DFT results

crystal & case & theory & remark & QCC C_Q for Zn-67 [MHz] \\
\hline
low-density amorphous InGaZnO$_{4}$ (5.53 g/cm³) & Zn atom (bonded to 4 O; 3.09 Å from the defect) at interstitial H (charge -1; as H on metal; nearest metals Ga at 1.6 Å, Zn at 2.0 Å, Ga at 2.6 Å, Zn at 3.1 Å and In at 3.2 Å) & HSE06 on r2SCAN geometries & such values missed their lab check; a learned potential made the glass; usually not the lowest form at this charge & 19.0 \\